Computed values

[DFT (r2SCAN)] Ni₃GeSe₂S₂ in C2: ⟨V_Bader⟩(Ni) = 13.4 Å^3, ⟨V_Bader⟩(Ge) = 15.2 Å^3, ⟨V_Bader⟩(Se) = 25.0 Å^3, ⟨V_Bader⟩(S) = 21.8 Å^3
[DFT (r2SCAN)] intermetallic Mg₈PtIn₂ in Immm: Pt 5d contribution to N(EF) in states per eV per Pt atom = 0.087, In 5s contribution to N(EF) in states per eV per In atom = 0.063, In 5p contribution to N(EF) in states per eV per In atom = 0.62
[hybrid DFT (HSE06)] Cu₃Cr₄(PO₄)₆ in P1̄: theoretical Eg = 3.25 eV
[DFT (r2SCAN)] intermetallic Ni₃Pt₁₂Al in P4/mmm: electric field gradient Vzz at Al = -0.22 ×10²¹ V/m², quadrupole asymmetry parameter for aluminum = 0.00, modulus of the aluminum nuclear quadrupole coupling e²Qq/h = 0.773 MHz, max. NQR freq. (Al) = 0.232 MHz
[DFT (r2SCAN)] intermetallic Sc₂Ag₁₂Al₇ in P3̄: per-atom electron population of the occupied Sc(3d) states = 1.9, mean energy of the filled scandium 3d states measured from the Fermi level = -1.74 eV, per-atom electron population of the occupied Ag(4d) states = 9.8, mean energy of the filled silver 4d states measured from the Fermi level = -5.52 eV, per-atom electron population of the occupied Al(3p) states = 2.6, mean energy of the filled aluminum 3p states measured from the Fermi level = -3.33 eV
[DFT (r2SCAN)] ordered VW₀.₂Mo₀.₈ in P4/mmm: minimum V–Mo interatomic distance = 2.64 Å, minimum V–W interatomic distance = 2.66 Å
[r2SCAN+rVV10] SrY₂Se₃ (strontium yttrium selenide) in Immm: shear modulus = 41.2 GPa, modulus of elasticity = 104 GPa, Poisson ratio = 0.26, density = 5.48 g/cm^3, K = 72.0 GPa, universal anisotropy index (5G_V/GR + KV/KR − 6) = 1.9
[r2SCAN+rVV10] Ba₂BiUSe₆ (barium bismuth uranium selenide) in P2₁/c: ⟨V_Bader⟩(Ba) = 27.9 Å^3, ⟨V_Bader⟩(Bi) = 22.9 Å^3, ⟨V_Bader⟩(U) = 19.6 Å^3, ⟨V_Bader⟩(Se) = 35.6 Å^3
[hybrid DFT (HSE06)] LiTlPbCl₆ (lithium thallium lead chloride) in P3̄1c: theoretical minimum direct energy gap = 2.88 eV, theoretical band-gap energy (incl. SOC) = 2.73 eV, theoretical direct band gap with SOC = 2.77 eV
[r2SCAN+rVV10 shifted to the HSE06 gap] C₁₂H₈N₆O₂S₂ in P1̄: theoretical offset of the absorption onset above the band gap = 0.02 eV, threshold energy for direct absorption of 10 per micrometer = 2.56 eV, direct absorption coefficient at 589 nm = 0.064 per μm, theoretical maximum power conversion efficiency of a 0.5 μm thick solar cell from direct absorption = 21.1 %
[r2SCAN+rVV10] Tl₂Ac₂PaS₆ (thallium actinium protactinium sulfide) in C2/m: local magnetic moment on Pa = 0.90 μ_B
[DFT (r2SCAN)] Y4Mg3Bi in R-3m: minimum Y–Mg interatomic distance = 3.14 Å, minimum Y–Bi interatomic distance = 3.29 Å
[DFT (r2SCAN)] Ca₂AgCuF₈ (calcium silver copper fluoride) in P1̄: rate of change of the band gap with pressure = -30.7 meV/GPa, theoretical hydrostatic deformation potential of the gap (dE_g/dlnV) = 1.93 eV, theoretical dE_g^dir/d ln V = -0.18 eV, d ln μ/d ln V of the magnetic moment μ = 0.10, K = 62.8 GPa
[DFT (r2SCAN)] Ba₃Tm₄O₉ (barium thulium oxide) in R32: mh* (ab plane) = 5.2 m₀, m*h,∥c = 2.2 m₀
[DFT (r2SCAN)] RbNiIO₆ in P312: me* = 4.70 m₀
[DFT (r2SCAN)] Cs2SO4 in Pnma: bulk modulus divided by modulus of rigidity = 2.10, longitudinal wave speed cL = 3.23 km s⁻¹, transverse elastic wave velocity vt = 1.74 km s⁻¹, Debye sound velocity vD = 1.94 km s⁻¹, Debye temperature = 212 K, κL,min = 0.50 W/(m K)
[r2SCAN shifted to the HSE06 gap] Ba₂MgB₂S₆ in R3̄m: RI at 589 nm (polarization ⊥ c) = 2.44, refractive index along the c axis at 589 nm = 2.04
[r2SCAN+rVV10] Fr2PdTe2 in Immm: per-atom electron population of the occupied Pd(4d) states = 9.3, occupied Pd 4d band center relative to the valence band maximum = -2.33 eV, per-atom electron population of the occupied Te(5s) states = 1.8, occupied Te 5s band center relative to the valence band maximum = -10.67 eV, per-atom electron population of the occupied Te(5p) states = 4.8, occupied Te 5p band center relative to the valence band maximum = -1.94 eV
[DFT (r2SCAN)] SrCa3Rh8 in R3m: Rh–Rh nearest-neighbor distance = 2.65 Å, minimum Ca–Rh interatomic distance = 3.08 Å, minimum Sr–Rh interatomic distance = 3.13 Å
[DFT (r2SCAN)] Cs2Te4O9 in I-42d: per-atom electron population of the occupied O(2p) states = 5.0, occupied O 2p band center relative to the valence band maximum = -2.60 eV
[DFT (r2SCAN)] intermetallic Y₈IrGa₂ in C2/m: theoretical band-gap energy (incl. SOC) = 0.00 eV
[DFT (r2SCAN)] Pd₃ZnB (palladium zinc boride) in Cmmm: minimum Pd–B interatomic distance = 2.11 Å, minimum Pd–Zn interatomic distance = 2.57 Å
[DFT (r2SCAN)] CaNbF₆ (calcium niobium fluoride) in P1̄: me* = 6.20 m₀
[r2SCAN+rVV10] CeNdH₂Br₄ in P6̄m2: ⟨V_Bader⟩(Ce) = 19.1 Å^3, ⟨V_Bader⟩(Nd) = 18.2 Å^3, ⟨V_Bader⟩(H) = 8.1 Å^3, ⟨V_Bader⟩(Br) = 35.1 Å^3
[DFT (r2SCAN)] Tl8HfMo6O24 in C2/m: electron density-of-states effective mass = 4.9 m₀, effective density of states for electrons at T = 300 K = 2.7e+20 cm⁻³, CB1–CB2 separation = 0.01 eV, hole effective mass mp* = 4.4 m₀, hole DOS effective mass = 4.3 m₀, NV (300 K) = 2.3e+20 cm⁻³
[DFT (r2SCAN)] YNiZnGe₂ (yttrium nickel zinc germanide) in I4̄m2: volume-normalised absorption cross-section of a small spherical particle in water over 400–700 nm = 15 μm²/μm³, volume-normalised absorption cross-section of a small spherical particle in water over 700–1350 nm = 5.0 μm²/μm³
[r2SCAN+U] EuRhSi3 in I4mm: average europium spin moment with its induced spin polarisation included = 6.93 μ_B
[r2SCAN+U] ZnAlMoO₄ (zinc aluminum molybdenum oxide) in Cmcm: me* = 0.39 m₀
[DFT (r2SCAN)] intermetallic ScNb₂Mn₃ in P4/mmm: magnetization = 0.73 T, spin polarisation P(EF) = -22 %
[r2SCAN+rVV10 shifted to the HSE06 gap] K₂ZnSn₂Se₆ (potassium zinc tin selenide) in P4/ncc: theoretical offset of the absorption onset above the band gap = 0.21 eV, threshold energy for direct absorption of 10 per micrometer = 3.10 eV, direct absorption coefficient at 589 nm = 0.00 per μm, theoretical maximum power conversion efficiency of a 0.5 μm thick solar cell from direct absorption = 8.2 %
[DFT (r2SCAN)] LuRh₃C (lutetium rhodium carbide) in Pm3̄m: minimum Rh–C interatomic distance = 2.06 Å, minimum Lu–Rh interatomic distance = 2.91 Å
[r2SCAN+rVV10] Na₃SbTe₃ in P2₁3: theoretical minimum direct energy gap = 1.77 eV, theoretical band-gap energy (incl. SOC) = 1.57 eV